Simulation summary

the gas-phase reaction MoOF4 + Si(OH)(NH2)3 → MoO(OSi(NH2)3)F3 + HF, second reactant: a molecular model of a silanol on nitride; surface modeled: silicon nitride by transition-state theory with Eckart tunneling on PBE0-D3(BJ)//ωB97X-D3(BJ) (remark: not checked against measurements) => log10 k<sub>HPL</sub> at 100 °C (k in cm³/molecule/s) -15.0, log10 k<sub>HPL</sub> at 200 °C (k in cm³/molecule/s) -15.1, log10 k<sub>HPL</sub> at 300 °C (k in cm³/molecule/s) -15.2, log10 k<sub>HPL</sub> at 400 °C (k in cm³/molecule/s) -15.2
aqueous conversion of [Ni(NO3)(H2O)5]⁺ (octahedral, triplet, ligand bound by 1 O) to [Ni(NO3)(H2O)4]⁺ (octahedral, triplet, ligand bound by 2 O), balanced by liquid water; ligand, in any protonation state: nitrate by r²SCAN-D4/SMD//B3LYP-D4 with no outer waters (remark: not checked against measurements) => standard Gibbs energy difference (products − reactants) at 25 °C 10.6 kJ/mol
Cl-doped Σ9 (114)[1-10] symmetric tilt grain boundary in fcc Cu, substitutional at Cu site, 0.92 solute atoms/nm² by LAK + Landauer transport (remark: the same calculation in r2SCAN missed its lab check on pure metals' clean boundaries; a lower structure may exist; may not be converged; the boundary changed form in its last relaxation) => added area-specific resistance vs. the undoped boundary 0.131 fΩ m², AR 0.253 fΩ m², electron reflection coefficient R (mean) 22.2 %, Landauer conductance divided by cross-sectional area 0.8783 ×10¹⁵ S/m²
gaseous SiBrI2⁻, singlet, anion of: bromodiiodosilyl radical by ωB97X-D3(BJ) => Si–Br interatomic distance 2.345 Å, Si(center)–I(ligand) distance 2.571 Å, bond angle ∠(Br–Si–I) 98 degrees, I–Si–I interatomic angle 98 degrees
monoclinic HfO<sub>2</sub>, In–H defect pair (In<sub>Hf</sub>–H<sub>i</sub>), q = 0 by r2SCAN meta-GGA => Bader charge on a single O atom at 4.7 Å from the defect centre -1.35 e, Bader charge on a single O atom at 4.8 Å from the defect centre -1.35 e, Bader charge on a single O atom at 5.1 Å from the defect centre -1.34 e
zinc-blende GaAs (F-43m), N migration by the interstitial mechanism, path: the lowest for long-range travel, charge 0 by r2SCAN meta-GGA (remark: this method missed its lab check) => lowest eigenvalue of the saddle-point elastic dipole tensor relative to the orientation-averaged ground state (positive for lattice expansion) -2.2 eV, second-largest eigenvalue of the migration dipole tensor P<sub>sad</sub> − ⟨P<sub>gs</sub>⟩, ground state averaged over its orientations, positive sign for dilation -1.2 eV, largest eigenvalue of ΔP<sub>ij</sub> = P<sub>ij</sub>(saddle) − ⟨P<sub>ij</sub>(ground state)⟩ averaged over orientations (positive for lattice expansion) 5.5 eV
a-InGaZnO (In:Ga:Zn = 4:2:3), O atom (bonded to 3 In; 3.03 Å from the defect) at interstitial H (charge -1; as a hydroxyl; nearest metals Zn at 2.6 Å, In at 2.6 Å, In at 2.7 Å, Ga at 2.8 Å and Ga at 3.1 Å) by LAK on r²SCAN geometries (remark: such values missed their lab check; a learned potential made the glass; it may ionize in a larger cell; metals trap two of the electrons, and in HSE06 such forms are almost never as stable as charge +1) => ¹⁷O quadrupolar coupling constant C_Q 4.93 MHz
gas-phase reaction RuCp(SiH3)(CO)2 → RuCp(CO)2 + SiH3 by a collision-limit estimate on ωB97M-V//PBE0-D3(BJ) (remark: not checked against measurements) => common logarithm of an upper bound on the high-pressure-limit rate constant in s⁻¹ at 200 °C -15.2, common logarithm of an upper bound on the high-pressure-limit rate constant in s⁻¹ at 300 °C -9.2, common logarithm of an upper bound on the high-pressure-limit rate constant in s⁻¹ at 400 °C -5.1
a-InGaZnO (In:Ga:Zn = 10:1:1), O atom (bonded to 2 In and 1 Ga at 1.81 to 2.16 Å), quenched structure 4, no defects by LAK on r²SCAN geometries (remark: such values missed their lab check; a learned potential made the glass) => ¹⁷O quadrupolar coupling constant C_Q 3.77 MHz
elementary step cyclo[CH(SiCl)CHCHCHCH]_ads → cyclo[CH(Si)CHCHCHCH]_ads + Cl_ads at the Si-terminated NiSi<sub>2</sub>(111) surface by optB88-vdW//rev-vdW-DF2 (remark: the same calculation in rev-vdW-DF2 missed its lab check) => activation barrier relative to the adsorbed reactant 0.54 eV
O atom occupying an interstitial site at the asymmetric Σ23 (5 -14 3)/(-5 -13 6) interface between bcc Mo grains misoriented by 40.5°, rank 54 among 86 sites, lowest MLIP energy first, solute density 0.66 nm⁻² by r2SCAN meta-GGA (remark: not checked against measurements) => segregation energy, E<sub>seg</sub> = E(segregated) − E(most stable site in bulk Mo) -1.17 eV
4H-SiC (P63mc), O on C's site next to interstitial O, 4H polytype, charge 0, C1 but nearly Cs symmetry, local vibrational mode: the highest of 3, an asymmetric Si-O-Si stretch by RPBE at r²SCAN's lattice => harmonic vibrational frequency 1097 cm⁻¹